{"formula": "P–Xe pair (neutral atoms, isolated)", "case": "most stable electronic state found", "xc": "scalar-relativistic r2SCAN", "energy of the highest occupied orbital at an internuclear distance of 0.25 Å [eV]": -2.81, "energy of the highest occupied orbital at an internuclear distance of 0.3 Å [eV]": -3.41, "energy of the highest occupied orbital at an internuclear distance of 0.35 Å [eV]": -2.62, "energy of the highest occupied orbital at an internuclear distance of 0.4 Å [eV]": -1.93, "energy of the highest occupied orbital at an internuclear distance of 0.45 Å [eV]": -2.14, "energy of the highest occupied orbital at an internuclear distance of 0.5 Å [eV]": -3.15}
{"formula": "InGaZnO₄ (IGZO)", "sg": "P2/m, no. 10", "case": "O vacancy (VO), cation-ordered structure, O site coordinated by 1 Ga + 3 In, average distance 2.15 Å, total magnetic moment 0 μB for q = +2 and 1 μB for q = +1, metastable configuration for q = +1", "xc": "HISS", "remark": "one charge is never the lowest (negative U); such barriers missed their lab check, and real ones can be far lower", "Eb,p (classical, CC diagram, q = +1 before capture) [eV]": 1.35}
{"formula": "quartz (silica)", "sg": "P3₂21, no. 154", "case": "P-P pair (PSi–PSi), charge +1, spin 1/2, about C1 symmetry, nucleus: P with 4 O at 1.56 to 1.93 Å, part of the defect and with the most spin", "xc": "HSE06", "remark": "this charge is never the stable one", "Voronoi spin population of the atom [electrons]": 0.537, "s contribution to the site's PAW-sphere spin magnetisation [electrons]": 0.165, "p-orbital spin population in the atom's PAW sphere [electrons]": 0.205, "integrated d spin density inside the atomic PAW sphere [electrons]": 0.025}
{"formula": "the gas-phase dissociative electron attachment e⁻ + NiOCl → NiO + Cl⁻", "xc": "r2SCAN-D4//ωB97X-D3(BJ)", "remark": "not checked against measurements", "thermodynamic threshold energy at 0 K [eV]": 0.20}
{"formula": "sapphire (alumina)", "case": "Ru dopant on an Al site (RuAl), overall spin moment 1 μB when the defect charge is -2, 2 μB when it is -3, metastable arrangement when it is -2", "xc": "r²SCAN", "remark": "one charge is never the lowest (negative U); such values missed their lab check", "Franck–Condon shift dFC in charge state -2, from the geometry of charge state -3 [eV]": 1.70, "dimensionless Huang–Rhys coupling constant S for the defect relaxing in charge state -2 from its charge -3 geometry": 47, "effective mode energy in charge state -2, one-dimensional -2/-3 configuration coordinate [meV]": 30, "effective mode energy in charge state -3, one-dimensional -2/-3 configuration coordinate [meV]": 29}
{"formula": "β-phase Ga₂O₃ (C2/m) at a doping level of 1.6×10²¹ cm⁻³ (Mo substituting for 4.17% of the Ga atoms)", "case": "dopants: neutral and periodic, site neighbors: 6 O, lattice: undoped r2SCAN, SOC: off", "xc": "HSE06 on r2SCAN geometries", "remark": "not checked against measurements; other states lie between the host-like edges", "theoretical ΔEg on doping (host-like band edges) [eV]": 0.160, "theoretical minimum filled-to-empty band gap E_gap of the doped material across the Brillouin-zone sampling points [eV]": 1.544}
{"formula": "an extra F atom in amorphous Mo2C", "case": "mean over cells", "xc": "r²SCAN", "remark": "not checked against measurements; a most stable site has a host atom moved to another place, and a lower one may have been missed; an unconverged hop may be higher; a site's energy may be too low, if the glass itself settled; a learned potential made the glass", "zero-point correction to the activation energy of diffusion [eV]": 0.00}
{"formula": "diamond cubic Si", "sg": "Fd-3m", "case": "interstitial Ti, net spin 2 μB at charge +2 and 3 μB at charge +1", "xc": "r²SCAN", "remark": "one charge would lose its carrier to a band; this level is far from its measurements", "total mass-weighted distortion ΔQ (+2/+1) [amu^½ Å]": 0.79, "maximum ionic displacement between the +2 and +1 charge states [Å]": 0.06}
{"formula": "bare Cu(110) surface", "case": "reaction BuSH → SBu* + H* (by S-H scission; BuSH = butanethiol), simulation cell cross-section 1.08 nm²", "xc": "RPBE//r2SCAN+rVV10", "remark": "r2SCAN+rVV10 missed its lab check on barriers", "activation energy from the adsorbed state [eV]": 0.40, "ETS − E(separated reactants) [eV]": 0.45}
{"formula": "Hg1 Mg2", "sg": "Pnma, no. 62", "case": "r2SCAN-relaxed structure, b < a < c", "xc": "r2SCAN + Boltzmann transport with a constant mean free path", "remark": "this method missed its lab check; the mean Hall coefficient's sign depends on the scattering that is assumed; the bands' parts of the mean Hall coefficient nearly cancel, so unequal scattering could change even its sign", "ordinary RH at 295 K (H ∥ a, low-field limit, negative if electron-like) [×10⁻¹⁰ m³/C]": 0.682, "ordinary RH (B ∥ b, B → 0, 295 K) [×10⁻¹⁰ m³/C]": -2.32, "low-field ordinary RH (295 K, H ∥ c) [×10⁻¹⁰ m³/C]": 0.349, "directionally averaged low-field Hall coefficient R0 at T = 295 K [×10⁻¹⁰ m³/C]": -0.431}
{"formula": "the gas-phase dissociation PbF2⁺ → PbF + F⁺", "xc": "ωB97M-V//ωB97X-D3(BJ)", "remark": "not checked against measurements", "ΔE_diss(0 K) [eV]": 10.41}
{"formula": "adsorbate-free (111) surface of CoSi₂ with Si/Co/Si as its top three atomic layers", "case": "Co atom (bonded to 3 C and N, and to Si of the surface) of intact adsorbed Co(CO)3(NO), coverage 0.91 × 10¹⁴ cm⁻²", "xc": "PBEsol ΔSCF on r2SCAN+rVV10 geometries", "remark": "not checked against measurements; at best metastable, as a reacted form is lower; less sure for a transition metal in a compound", "Co 2p3/2 XPS chemical shift with respect to Co bound to N and 3 C in gas-phase Co(CO)₃(NO), aligned to the vacuum level by adding the adsorbate-free surface's work function [eV]": -2.65}
{"formula": "P4mm PbTiO₃(001) ferroelectric capacitor with RuO₂-terminated SrRuO₃(001) top and bottom electrodes in short circuit", "case": "17 cation planes thick, ending in PbO, cubic perovskite SrRuO3 strained to fit the film, abrupt single-domain model, at the interface that the polarization points toward", "xc": "r2SCAN+rVV10", "remark": "not checked against measurements", "interfacial O–Ru contact density (O in the film, Ru in the electrode) [per nm²]": 6.6, "minimum distance between O in the film and Ru in the electrode [Å]": 2.11, "average contact length d_avg from oxygen in the film to ruthenium in the electrode [Å]": 2.11, "interfacial Pb–Ru contact density (Pb in the film, Ru in the electrode) [per nm²]": 26.6, "minimum distance between Pb in the film and Ru in the electrode [Å]": 3.27, "average contact length d_avg from lead in the film to ruthenium in the electrode [Å]": 3.27}
{"formula": "amorphous Si3N4 with 4.3 NH2 and 4.3 NH per nm²", "case": "Sn atom (bonded to 4 N, and to N of the surface) of intact adsorbed Sn(NMe2)4, coverage 0.86 per nm²", "xc": "PBEsol ΔSCF on r2SCAN+rVV10 geometries", "remark": "its lab check passed, but had no case like this; one small patch, and a learned potential made the glass; the surface is metastable, as it has a lower form; partly dissociated, with a bond stretched by over 18%; its calibration, in a metal, may not carry over; a bond of the surface opens; less sure, as electrons probably drifted into a level that the hole pulls down", "Sn 3d5/2 core ionization energy (relative to the vacuum level of the surface with no adsorbate, calibrated using one experimental peak) [eV]": 490.72}
{"formula": "first-order saddle point on the gas-phase addition pathway from MoOCl₃ + HCl to Mo(OH)Cl₄", "case": "S = 1/2 pathway", "xc": "ωB97X-D3(BJ)", "magnitude of the imaginary vibrational frequency [1/cm]": 1274, "overall charge on the first reactant's atoms by Hirshfeld (stockholder) partitioning [e]": 0.06, "excess of spin-up over spin-down electrons on the first reactant's atoms": 0.98}
{"formula": "the gas-phase reaction CH2NCCH → CHCNCH + H", "xc": "a collision-limit estimate on r2SCAN-D4//PBE0-D3(BJ) with Lindemann falloff", "remark": "not checked against measurements", "log10 of the upper limit to the rate constant in s⁻¹ at 300 °C in 100 Pa of N₂": -19.3}